Computed values

r2SCAN run on Al1 Au6 Mn1 (I4/mmm, no. 139) finished: C_abs/V of a small sphere in water (400–700 nm) = 23 μm²/μm³, C_abs/V of a small sphere in water (700–1350 nm) = 3.8 μm²/μm³
r2SCAN run on Cr1 N1 (P-6m2, no. 187) finished: intensity reflection coefficient at 450 nm = 44 %, intensity reflection coefficient at 550 nm = 46 %, intensity reflection coefficient at 633 nm = 47 %, intensity reflection coefficient at 650 nm = 47 %
r2SCAN run on Ge2 O7 Ra2 Zn1 (P-421m, no. 113) finished: volume = 17.0 Å3/atom
r2SCAN run on Ba1 In7 (P4/mmm, no. 123) finished: In–In nearest-neighbor distance = 2.82 Å, distance between the nearest barium and indium atoms = 3.83 Å
r2SCAN run on B4 Co5 Y2 (Fmmm, no. 69) finished: ħω_p = 2.56 eV, root-mean-square Fermi velocity = 3.17 ×10⁵ m/s, product of resistivity and mean free path = 25.4 ×10⁻¹⁶ Ω m², min. plasma freq. = 2.19 eV, largest intraband plasma frequency = 3.09 eV, product of resistivity and electron mean free path along the most favourable axis = 19.7 ×10⁻¹⁶ Ω m²
r2SCAN run on Ba4LaTa3O12 (Im-3m) finished: V_zz at the Ba nucleus = 5.25 ×10²¹ V/m², η_Q(Ba) = 0.00, absolute value of the nuclear quadrupole coupling constant of barium = 30.0 MHz, highest zero-field quadrupole resonance frequency of the Ba nuclei = 15.0 MHz, V_zz at the La nucleus = 0.00 ×10²¹ V/m², V_zz at the Ta nucleus = -56.3 ×10²¹ V/m²
r2SCAN+rVV10 run on Rb2IrBrCl5 (I4mm) finished: volume = 26.7 Å3/atom
r2SCAN+rVV10 run on Cs1 I4 Rb3 (Cmmm, no. 65) finished: m_e* = 0.35 m_0